Task: estimate the r²SCAN result for Mg3Ba2O5 [P4/nmm].
Answer: calculated density 5.07 g/cc, energy above the convex hull of competing phases 55 meV per atom and cohesive energy Ec 5.17 eV per atom

Task: estimate the r²SCAN+rVV10 result for CrBiBPTe6 [R3].
Answer: site magnetic moment (max.) 3.09 μ_B, magnetisation μ0M 0.12 T and E(lowest non-FM order) − E(FM) 6 meV per magnetic atom